{"compound": "C10H12N2O3S", "space_group": "P-1", "method": "r2SCAN+rVV10 shifted to the HSE06 gap", "refractive index at long wavelengths": 1.85, "electronic permittivity": 3.44, "refractive index at 589 nm": 1.95, "birefringence at long wavelengths": 0.461, "birefringence at 589 nm": 0.603, "Abbe number": 9.2}
{"compound": "monoclinic UK2RbS4", "space_group": "P2/m, No. 10", "method": "r2SCAN+rVV10 shifted to the HSE06 gap", "refractive index at long wavelengths": 2.09, "electronic permittivity": 4.36, "refractive index at 589 nm": 2.22, "birefringence at long wavelengths": 0.229, "birefringence at 589 nm": 0.295, "onset of direct absorption at 1 per μm [eV]": 2.71}
{"compound": "monoclinic Rb4O4Cl", "space_group": "P2/m, No. 10", "method": "r2SCAN+rVV10 shifted to the HSE06 gap", "refractive index at long wavelengths": 1.53, "electronic permittivity": 2.35, "refractive index at 589 nm": 1.56, "birefringence at long wavelengths": 0.092, "birefringence at 589 nm": 0.130, "onset of direct absorption at 1 per μm [eV]": 2.77}
{"compound": "rhombohedral AcKSeS", "space_group": "R3m, No. 160", "method": "r2SCAN+rVV10 shifted to the HSE06 gap", "refractive index at long wavelengths": 2.12, "electronic permittivity": 4.51, "refractive index at 589 nm": 2.22, "birefringence at long wavelengths": 0.097, "birefringence at 589 nm": 0.120, "Abbe number": 15}